DFT results

## YCrPoO6 [P-31c, #163]
DFT-r2SCAN results
sizes of spin moments (with spin-orbit coupling, Cr): 2.12 μB

## (O2)Bi2F7 [C2/m]
r2SCAN+rVV10 results
sizes of spin moments (with spin-orbit coupling, O): 0.50 μB

## AlPuO3 [Pm-3m, #221]
DFT-r2SCAN results
sizes of spin moments (with spin-orbit coupling, Pu): 4.48 μB

## Na3InU3Se8 [R-3m, #166]
r2SCAN+rVV10 results
sizes of spin moments (with spin-orbit coupling, U): 2.27 μB
net spin moment (with spin-orbit coupling): 7.54 μB per formula unit

## MnTi2Te6 [C2/m, #12]
r2SCAN+rVV10 results
sizes of spin moments (with spin-orbit coupling, Mn): 3.67 μB
sizes of spin moments (with spin-orbit coupling, Ti): 0.18 μB
net spin moment (with spin-orbit coupling): 3.53 μB per formula unit

## α-Th2Fe7 [P63/mmc]
DFT-r2SCAN results
sizes of spin moments (with spin-orbit coupling, Th): 0.43 μB
net spin moment (with spin-orbit coupling): 15.45 μB per formula unit

## Li2PbCuF8 [Cmmm, #65]
DFT-r2SCAN results
sizes of spin moments (with spin-orbit coupling, Cu): 0.76 μB

## Cs2PuCl5 [Pnma, #62]
r2SCAN+U results
sizes of spin moments (with spin-orbit coupling, Pu): 4.51 μB
net spin moment (with spin-orbit coupling): 4.85 μB per formula unit

## Cs2UCl4F2 [P-1, #2]
r2SCAN+U results
sizes of spin moments (with spin-orbit coupling, U): 1.50 μB
net spin moment (with spin-orbit coupling): 1.89 μB per formula unit

## Hf3TiV8 [Cm, #8]
DFT-r2SCAN results
sizes of spin moments (with spin-orbit coupling, Ti): 0.55 μB
net spin moment (with spin-orbit coupling): 3.90 μB per formula unit

## vacancy-ordered double perovskite Cs2CrI6
r2SCAN+U+rVV10 results
sizes of spin moments (with spin-orbit coupling, Cr): 3.18 μB

## TlCu5V3O13 [P-1]
DFT-r2SCAN results
sizes of spin moments (with spin-orbit coupling, Cu): 0.64 μB